compound, symmetry, system, functional, remark, surface energy [J/m²]
MnSrGe, P4/nmm, "(100) face, 6.0 Å film", r2SCAN meta-GGA, doubtful: it includes the strain energy of another functional's geometry, 0.99
Ni4Pd2Co, R3m, "(11-20) face, 3.9 Å film", r2SCAN meta-GGA, -, 2.02
MgCaGe, Pnma, "(100) face, 18.5 Å film", DFT (PBEsol), -, 0.91
SnPb4S5, I4/m, "(100) face, 4.6 Å film", HSE06 hybrid DFT, -, 0.35
Np2Ni2In, P4/mbm, "(100) surface, 7.0 Å film", r2SCAN meta-GGA, not the ground state; doubtful: it includes the strain energy of another functional's geometry, 1.41
Au3Mn, I4/mmm, "(100) face, 4.0 Å film", PET-OMat-S (machine-learned potential), -, 0.97
Ta4W5, P-3m1, "(10-10) surface, 7.8 Å film", HSE06 hybrid DFT, doubtful: it includes the strain energy of another functional's geometry, 3.66
Al2FeSc, P4/mmm, "(110) face, 8.3 Å film", DFT-LDA, doubtful: it includes the strain energy of another functional's geometry, 1.84
PuB12 (plutonium dodecaboride), Fm-3m, "(001) face, 7.4 Å film", r2SCAN meta-GGA, doubtful: it includes the strain energy of another functional's geometry, 4.08
IrCo, P-6m2, "(11-20) surface, 5.3 Å film", r2SCAN+rVV10, -, 3.20
K2PdS2, Immm, "(100) surface, 5.4 Å film", r2SCAN+D3(BJ), -, 1.09
TiScSi, P4/nmm, "(001) face, 14.3 Å film", r2SCAN+rVV10, doubtful: it includes the strain energy of another functional's geometry, 1.22
Ti3Se4, C2/m, "(010) face, 3.5 Å film", PET-MAD-S 1.6 (machine-learned potential), -, 0.51
In5Sr, P6/mmm, "(11-20) face, 10.3 Å film", TM, doubtful: it includes the strain energy of another functional's geometry, 0.69
VKCl6, F-43m, "(110) face, 6.8 Å film", DFT (PBEsol), -, 0.04
BiSrLi, Pnma, "(100) face, 4.0 Å film", HSEsol, doubtful: it includes the strain energy of another functional's geometry, 0.57
Al2SrBa2As4, C2/m, "(010) face, 6.2 Å film", PET-OMat-S (machine-learned potential), -, 0.72
PdSrSb, P6_3/mmc, "(11-20) face, 4.5 Å film", HISS, doubtful: it includes the strain energy of another functional's geometry, 0.87
NaGaO2, I-42d, "(110) surface, 7.3 Å film", SCAN, doubtful: it includes the strain energy of another functional's geometry, 1.26
AlMn5Nb4, P4/mmm, "(110) face, 8.6 Å film", HSE06 hybrid DFT, doubtful: it includes the strain energy of another functional's geometry, 1.26
AgYCa2, P4mm, "(110) face, 7.7 Å film", r2SCAN meta-GGA, -, 0.67
Mg2GaAl2, P2/m, "(100) surface, 13.0 Å film", rMS-RPBEl, doubtful: it includes the strain energy of another functional's geometry, 0.82
GdB2, P6/mmm, "(11-20) surface, 4.9 Å film", DFT (PBEsol), -, 2.16
AlV2N, P6_3/mmc, "(11-20) face, 7.1 Å film", HSE06 hybrid DFT, doubtful: it includes the strain energy of another functional's geometry, 2.38
GaNiPt4, Cmmm, "(010) face, 11.1 Å film", PET-OMat-S (machine-learned potential), -, 1.60
BaSrZn2SiSn, P3m1, "(11-20) face, 6.7 Å film", r2SCAN+SOC, doubtful: it includes the strain energy of another functional's geometry, 0.87
PbO (lead(II) oxide), P2_12_12_1, "(010) face, 8.2 Å film", GAM, doubtful: it includes the strain energy of another functional's geometry, 0.08
AlInPd2, P4/mmm, "(110) face, 17.3 Å film", DFT (PBEsol), -, 1.17
Pb4S2SeTe, R-3m, "(10-10) surface, 6.2 Å film", SOGGA, doubtful: it includes the strain energy of another functional's geometry, 0.45
Ti4AuIn3, P4/mmm, "(110) surface, 6.2 Å film", PET-OMAD-S (machine-learned potential), -, 1.40
Ni2Pt3Co, C2/m, "(010) face, 8.0 Å film", EAM (force field), -, 2.61
Al8Mo2Nb, C2/m, "(100) face, 9.1 Å film", HSE06 hybrid DFT, doubtful: it includes the strain energy of another functional's geometry, 2.25